{"compound": "Y2HfTi3Ir4", "space_group": "C222", "system": "+0.8% uniaxial strain along [100]", "method": "r2SCAN+SOC", "density of states within about 0.2 eV of the Fermi level [states/eV per atom]": 0.889, "energy relative to the unstrained cell [meV/atom]": 0.455, "uniaxial stress, positive in tension [GPa]": 1.076}
{"compound": "Zr2TiAu", "space_group": "P4/mmm", "system": "-0.8% isotropic strain within the (100) plane", "method": "PBEsol", "density of states within about 0.2 eV of the Fermi level [states/eV per atom]": 0.864, "mean Fermi velocity [10⁵ m/s]": 2.628, "energy relative to the unstrained cell [meV/atom]": 1.422, "mean in-plane stress, positive in tension [GPa]": -1.474}
{"compound": "MgCdInBi", "space_group": "Pmmm", "system": "uniaxial strain ∥ [001]: -2.4%, transverse dimensions constant", "method": "r2SCAN", "density of states within about 0.2 eV of the Fermi level [states/eV per atom]": 0.369, "mean Fermi velocity [10⁵ m/s]": 10.35}
{"compound": "Ir7Cu", "space_group": "Fm-3m", "method": "HSE06", "remark": "doubtful", "density of states within about 0.2 eV of the Fermi level [states/eV per atom]": 0.707}
{"compound": "Mg2LiNi", "space_group": "P4/mmm", "system": "fixed Mg2PdNi cell", "method": "LDA", "density of states within about 0.2 eV of the Fermi level [states/eV per atom]": 0.435, "largest spin moment on one atom [μB]": 0.000}
{"compound": "CdSnAsSb", "space_group": "R3m", "method": "HSE06", "density of states within about 0.2 eV of the Fermi level [states/eV per atom]": 0.016, "shear modulus (Hill average) [GPa]": 20.68, "Young's modulus (Hill average) [GPa]": 53.61, "elastic constant C11 [GPa]": 86.54, "elastic constant C12 [GPa]": 36.23, "elastic constant C13 [GPa]": 20.04}
{"compound": "In2B3P5", "space_group": "Imm2", "system": "fixed Ga2B3P5 cell", "method": "LDA", "density of states within about 0.2 eV of the Fermi level [states/eV per atom]": 0.059}
{"compound": "ordered Ba0.75Ca0.25", "space_group": "Fm-3m", "system": "fixed Ba3Sr cell", "method": "AM05", "density of states within about 0.2 eV of the Fermi level [states/eV per atom]": 1.677}
{"compound": "VAg", "space_group": "P4/nmm", "system": "pressure: 16 GPa", "method": "HSE06", "density of states within about 0.2 eV of the Fermi level [states/eV per atom]": 0.596, "mean Fermi velocity [10⁵ m/s]": 4.631}
{"compound": "MgPt5P", "space_group": "P4/mmm", "method": "r2SCAN+SOC", "density of states within about 0.2 eV of the Fermi level [states/eV per atom]": 0.411}
{"compound": "CsCl-type RhMg", "method": "optB88-vdW", "remark": "doubtful: the average over energy may be far from the value at the Fermi level itself, and can even change the other way", "density of states within about 0.2 eV of the Fermi level [states/eV per atom]": 0.664}
{"compound": "ZrSnPtTe6", "space_group": "Cm", "method": "rVV10", "density of states within about 0.2 eV of the Fermi level [states/eV per atom]": 0.343, "shear modulus (Hill average) [GPa]": 13.57, "Young's modulus (Hill average) [GPa]": 35.90, "Poisson's ratio (Hill average)": 0.323}
{"compound": "Ti2Ru3PtAl2", "space_group": "P4/mmm", "method": "PBEsol", "density of states within about 0.2 eV of the Fermi level [states/eV per atom]": 0.267, "shear modulus (Hill average) [GPa]": 108.6, "Young's modulus (Hill average) [GPa]": 280.6, "elastic constant C11 [GPa]": 375.8, "elastic constant C12 [GPa]": 159.2, "elastic constant C13 [GPa]": 135.5}
{"compound": "CaZnGeH", "space_group": "P4/nmm", "system": "on the lattice of CaNiGeH", "method": "r2SCAN", "density of states within about 0.2 eV of the Fermi level [states/eV per atom]": 0.245}
{"compound": "LiMgPtAs", "space_group": "F-43m", "method": "PBEsol", "density of states within about 0.2 eV of the Fermi level [states/eV per atom]": 0.146, "shear modulus (Hill average) [GPa]": 27.80, "Young's modulus (Hill average) [GPa]": 76.27, "elastic constant C11 [GPa]": 111.6, "elastic constant C12 [GPa]": 92.79, "elastic constant C44 [GPa]": 55.23}
{"compound": "Ta8In", "space_group": "I4/mmm", "method": "HSE06", "density of states within about 0.2 eV of the Fermi level [states/eV per atom]": 0.774}